GaAl2P3 (P3m1), (11-20) facet, 7.7 Å thick film; PET-OMAD-S (machine-learned potential); surface energy per unit area 0.97 J m-2